{"formula": "VB", "sg": "Fm3̄m", "case": "-0.75% uniaxial strain along [110]", "xc": "DFT-LDA", "ρ [g cm⁻³]": 5.513, "average nearest-neighbor distance [Å]": 2.101, "minimum first-shell coordination distance d_min of B [Å]": 2.101, "longest B bond length in the first coordination shell [Å]": 2.106, "average transverse strain [%]": 0.208, "measured": "unstrained VB (Cmcm): density = 5.6 g/cm³"}
{"formula": "In₂GaN₃", "sg": "P3m1", "xc": "GGA-PBEsol", "ρ [g cm⁻³]": 6.695, "average nearest-neighbor distance [Å]": 2.055, "unit cell dimension a [Å]": 3.417, "unit-cell parameter c [Å]": 16.75, "average of the 4 shortest interatomic distances from the In site [Å]": 2.130}
{"formula": "SnCdO₂", "sg": "P4mm", "xc": "PBE+D3(BJ)", "ρ [g cm⁻³]": 6.398, "average nearest-neighbor distance [Å]": 2.220, "unit cell dimension a [Å]": 3.972, "unit-cell parameter c [Å]": 4.327, "average of the 4 shortest interatomic distances from the Cd site [Å]": 2.230}
{"formula": "TaWGe₂Si₂", "sg": "P4mm", "xc": "GGA-PBE", "ρ [g cm⁻³]": 10.41, "average nearest-neighbor distance [Å]": 2.681, "unit cell dimension a [Å]": 3.313, "unit-cell parameter c [Å]": 8.231, "average of the 10 shortest interatomic distances from the Ta site [Å]": 2.733}